Zn₂NiTa₂O₈ (space group C2/c, #15) was studied in harmonic phonons (r2SCAN+U, with PBEsol+U's Born charges), where its softest zone-centre optic mode frequency (r²SCAN+U, negative when imaginary) equals 67 cm-1, its highest zone-centre mode frequency from r²SCAN+U, neglecting LO–TO splitting equals 857 cm-1, its min ωph(q) over cell-doubling q (r2SCAN+U, < 0 if imaginary) equals 29 cm-1, its r2SCAN+U most negative phonon frequency (0 if no imaginary modes) equals 0 cm-1, its phonon ω_max (r2SCAN+U) equals 858 cm-1 and its average vibrational frequency from r2SCAN with a Hubbard U correction equals 355 cm-1.
Within DFT-r2SCAN, HgTeO₄ (space group C2/c, #15) is found to have a volumetric mass density of 7.27 g cm⁻³, an E_compound − E_competing phases of 26 meV/atom and a cohesive energy Ec of 3.15 eV atom⁻¹.
Lu₂(CN₂)₃ (space group R-3c, #167) was studied in DFT-HSE06, where its calculated band gap Eg equals 5.41 eV.
Sc2SnTe (space group R-3m) was studied in the Boltzmann equation for a metal (on r2SCAN's electron-phonon coupling, with PBEsol's spin-orbit correction), where its electron MFP at room temperature (r²SCAN, incl. SOC correction if any) equals 19.3 nm, its r2SCAN electron-phonon resistivity at room temperature, SOC-corrected where applicable equals 25.35 uOhm cm, its r2SCAN square-wire resistivity ρ (w = 8 nm, T = 300 K, any SOC correction included) equals 83.4 uOhm cm, its electron momentum relaxation time at room temperature (Drude model) equals 33.4 fs, its ratio of worst-direction to best-direction resistivity in r2SCAN, after any SOC correction equals 1.04 and its electrical resistivity due to phonon scattering at room temperature in the direction of highest conductivity (r²SCAN plus any spin-orbit coupling correction) equals 25.00 uOhm cm.
Ca₅Ga₂As₆ (space group Pbam, #55) was studied in Boltzmann equation in r2SCAN+rVV10, where its proportion of κL due to wave-like phonon tunnelling at room temperature (Boltzmann equation, r2SCAN) equals 10.01 %, its ratio of largest to smallest principal lattice thermal conductivity at room temperature from the phonon Boltzmann equation at the r²SCAN level equals 1.89, its lowest principal lattice thermal conductivity at room temperature from the phonon Boltzmann equation with r2SCAN force constants equals 2.18 W/(m K), its average frequency-normalised phonon linewidth at room temperature (Boltzmann transport, r2SCAN) equals 1.44 % and its average κ_lat (r2SCAN+vdW, 300 K) equals 2.86 W/(m K).
Within DFT-r2SCAN, a (310) slab of Y₃ZnN (space group Pm-3m, #221) is found to have a specific surface energy of 1.31 J m-2.
Within DFT-r2SCAN, LaHS (space group P6₃/mmc, #194) is found to have a maximum directional lattice thermal conductivity at room temperature from the Boltzmann transport equation with r2SCAN of 13.04 W/(m K).
BaAgSeF (space group P4/nmm, #129) was studied in DFT-r2SCAN, where its mean atomic volume equals 22.5 A^3/atom.
Within Meep, on r2SCAN+rVV10, HgPd₂Te₃ (space group P-3m1, #164) is found to have a wire-grid polarizer extinction ratio at 365 nm of 16.6 dB and a wire grid polarizer transmission (365 nm) of 61 %.
BaPd₃Sb₂ (space group C2/m, #12) was studied in r2SCAN+rVV10, where its mean atomic volume equals 23.1 A^3/atom.
Within DFT-r2SCAN, Y6RuO12 (space group R-3) is found to have a volumetric mass density of 5.37 g cm⁻³, an E_compound − E_competing phases of 14 meV/atom and a cohesive energy Ec of 6.69 eV atom⁻¹.
AcAgSe2 (space group P21/c) was studied in DD-r2SCANH with spin-orbit coupling, where its calculated band gap Eg equals 1.99 eV.
A (011) slab of MnP-type PtGe (space group Pnma, #62) was studied in DFT-r2SCAN, where its specific surface energy equals 0.96 J m-2.
A (100) slab of Cu₂SiSeS₂ (space group Imm2, #44) was studied in r2SCAN+rVV10, where its ionization energy equals 5.41 eV.
Within DFT-HSE06, ordered In₀.₂₅Al₀.₇₅As (space group P-43m, #215) is found to have a κL along a at room temperature (HSE06, BTE) of 31.37 W/(m K), a κL along b at room temperature (BTE, HSE06) of 31.37 W/(m K), a BTE-predicted c-direction phonon thermal conductivity κph at room temperature in HSE06 of 31.37 W/(m K), a phonon mean-free-path at a normalised accumulated thermal conductivity of 0.5 at room temperature (Peierls–Boltzmann equation, HSE06) of 291.6 nm, a κL,avg (300 K, isotopically pure, BTE, HSE06) of 31.46 W/(m K) and a Γ_4ph/Γ_total of heat-carrying modes (300 K, BTE, HSE06) of 12.2 %.
Within Boltzmann equation in r2SCAN+U, Ni2GeO4 (space group Fd-3m) (remark: without scattering by spins) is found to have a κ_lat anisotropy ratio (max/min) at room temperature from BTE calculations using r2SCAN with a Hubbard U correction of 1.00, a lattice thermal conductivity along the least conductive direction at room temperature (BTE, r2SCAN+U) of 37.18 W/(m K) and an average lattice thermal conductivity at room temperature (r2SCAN+U) of 37.18 W/(m K).
As measured, CaSnO3 (Pnma) has a thermal conductivity of 0.0302 W/(cm K) (ceramic, 317.9 K, sample density 5.08 g/cm3, water absorption 0.57%, longitudinal heat flow). CaSnO₃ (space group R-3, #148) (temperature: 300) was studied in Boltzmann equation in r2SCAN, where its average lattice thermal conductivity at room temperature (r2SCAN) equals 12.4 W/(m K), its lowest principal lattice thermal conductivity at room temperature from the phonon Boltzmann equation with r2SCAN force constants equals 9.51 W/(m K), its ratio of largest to smallest principal lattice thermal conductivity at room temperature from the phonon Boltzmann equation at the r²SCAN level equals 1.45, its average frequency-normalised phonon linewidth at room temperature (Boltzmann transport, r2SCAN) equals 1.48 % and its proportion of κL due to wave-like phonon tunnelling at room temperature (Boltzmann equation, r2SCAN) equals 2.30 %.
Cs₂RbAg₃P₂ (space group R-3m, #166) was studied in r2SCAN+rVV10, where its aa component of the lattice thermal conductivity tensor at room temperature (BTE with r2SCAN force constants) equals 0.53 W/(m K), its lattice contribution to the thermal conductivity along b at room temperature (Boltzmann transport, r2SCAN meta-GGA) equals 0.53 W/(m K), its phonon thermal conductivity along the c axis at room temperature from r2SCAN Boltzmann transport calculations equals 0.45 W/(m K), its Λ50 at room temperature (phonon BTE, r2SCAN) equals 3.3 nm, its isotropic average of the lattice thermal conductivity tensor at room temperature without isotopic disorder (phonon Boltzmann equation, r2SCAN meta-GGA) equals 0.51 W/(m K) and its r2SCAN BTE 4ph share of heat-carrying phonon scattering at room temperature equals 24.6 %.
Experiment gives CaCrO3 (Pnma) a Néel temperature of 90 K (perovskite). Within HSE06 fit to orders, Monte Carlo, CaCrO₃ (space group Pnma, #62) (transition: Néel) is found to have an antiferromagnetic ordering temperature T_N by HSE06 total-energy mapping of 76 K.
Within r2SCAN+rVV10, YSb₃Te₆ (space group P2₁/m, #11) is found to have a volumetric mass density of 6.08 g cm⁻³, an E_compound − E_competing phases of 33 meV/atom and a cohesive energy Ec of 3.26 eV atom⁻¹.
Cd₃BeS₄ (space group I-42m, #121) was studied in DFT-r2SCAN, where its volumetric mass density equals 4.46 g cm⁻³ and its E_compound − E_competing phases equals 31 meV/atom.
Within r2SCAN with the gap of HSE06, with independent particles, NiGaAlO₄ (space group Imma, #74) (gap: HSE06, wavelength: 279, period: 113, width: 34, height: 169) is found to have a film refractive index at 279 nm of 2.14 and an extinction coefficient κ of the film at a wavelength of 279 nm of 0.02.
AgZn₂InTe₄ (space group I-42m, #121) was studied in DFT-r2SCAN, where its optical permittivity ε_opt equals 8.69.
AgGaSe₂ (space group I-42d, #122) (temperature: 300, grain: 20) was studied in Boltzmann equation in PET-MAD, on a structure that the potential relaxed and DFT didn't, where its average lattice thermal conductivity at room temperature for a grain size of 20 nm (BTE, machine-learning potential) equals 0.561 W/(m K).
Within r2SCAN+rVV10, Mg₂HgZn₂Se₅ (space group I-4m2, #119) is found to have a mean atomic volume of 25.1 A^3/atom.
CaIr₄Si₃ (space group P4/mmm, #123) was studied in isotropic Eliashberg theory in r2SCAN, where its superconducting transition temperature from isotropic Eliashberg theory equals 0.0 K.
Within Meep, on r2SCAN, Mg2B (space group Fm-3m) is found to have a dense L/S contrast of the mask of 92.8 % and a mask ΔBF between two pitches of 13.9 nm.
Hg₂Ge₂Sb₃P (space group C2, #5) was studied in Boltzmann equation in r2SCAN+rVV10, where its proportion of κL due to wave-like phonon tunnelling at room temperature (Boltzmann equation, r2SCAN) equals 8.42 % and its mean relative phonon linewidth at room temperature (dispersion-corrected r2SCAN) equals 3.7 %.
Within DFT-r2SCAN, LiCa₃Sb (space group Cmcm, #63) is found to have a width of the spectral range with hyperbolic behavior of 0.00 eV, a C* value in CIELAB colour space of 13, a CIELAB L* of 68.5, a redness (a*) of 8, a b* of 10 and a smallest principal value of ħω_p of 2.22 eV.
Within HSEsol, tetragonal AgGaS₂ is found to have a magnetic moment of 0.00 μB/atom.
Zr₄NbC₅ (space group C2/m, #12) was studied in DFT-r2SCAN, where its mean atomic volume equals 12.7 A^3/atom.
Within r2SCAN+U, Mn₂GeO₄ (space group Pnma, #62) is found to have an elastic shear modulus of 47 GPa and an elastic modulus of 124 GPa.